DFT results

Within r2SCAN, V2AlC on CdZnTe2 (001) is found to have an interface energy per unit area of 0.73 J/m2.

Cu on ZnS (110) was studied in r2SCAN, where its interface energy per unit area equals 1.20 J/m2.

Within r2SCAN, PdSi on GaAs (110) is found to have an interface energy per unit area of 0.85 J/m2.

Within r2SCAN, PtSn on GaN (10-10) is found to have an interface energy per unit area of 1.65 J/m2.

HfNi2Si2 on 6H-SiC (000-1) was studied in r2SCAN, where its interface energy per unit area equals 1.36 J/m2.

Co2Si on Si (111), with interfacial S was studied in r2SCAN, where its interface energy per unit area equals 0.34 J/m2.

Ti on CdS (0001) was studied in r2SCAN, where its interface energy per unit area equals -1.85 J/m2.

ScRu on AlN (0001) was studied in r2SCAN, where its interface energy per unit area equals 1.45 J/m2.

Within r2SCAN, ScPt3 on GaAs (001) is found to have an interface energy per unit area of 0.39 J/m2.

LaSi2 on GaP (001) was studied in r2SCAN, where its interface energy per unit area equals 0.15 J/m2.

TaGe2 on AlGaN2 (10-10) was studied in r2SCAN, where its interface energy per unit area equals 1.33 J/m2.

PdGe on GaN(000-1) was studied in r2SCAN, where its interface energy per unit area equals 1.29 J/m2.